Calculated properties

Task: estimate the harmonic transition-state theory on rev-vdW-DF2 result for CN_ad → C$_{ad}$ + N_ad on Al/Sc-terminated Al$_{3}$Sc(111) (remark: this method missed its lab check on barriers; an adsorbed atom has sunk below the surface).
Answer: log10(k$_{rev}$/s⁻¹) at 300 °C, per site at unit coverages -0.3